Simulation summary

K3P6N11 (#213), Ba incorporated on the K sublattice, Wyckoff 8c, x = 0.75, y = 0.75, z = 0.75, at equilibrium with the competing phases the host would decompose into by r2SCAN with HSE06 band edges => formation energy with Fermi level in mid gap 0.26 eV